Simulation summary

compound  space group  case  method  result
MoWB  Cmcm  on the lattice of NbWB  r2SCAN meta-GGA  density of states within about 0.2 eV of the Fermi energy 0.404 states/eV per atom; direction-averaged ρλ 10.93 10⁻¹⁶ Ω m²
niobium digermanide  #70  -  DFT (PBEsol)  density of states within about 0.2 eV of the Fermi energy 0.430 states/eV per atom; GH 93.63 GPa; VRH Young's modulus 233.4 GPa; polycrystalline Poisson's ratio ν (Hill average) 0.246; longitudinal wave speed cL in a polycrystal 5.805 km/s; shear sound speed (polycrystalline) 3.367 km/s
TiW2RuN2  #44  -  DFT-LDA  density of states within about 0.2 eV of the Fermi energy 0.450 states/eV per atom
NbPd6Ga  P4/mmm  on the lattice of NbNi6Ga  DFT-LDA  density of states within about 0.2 eV of the Fermi energy 0.165 states/eV per atom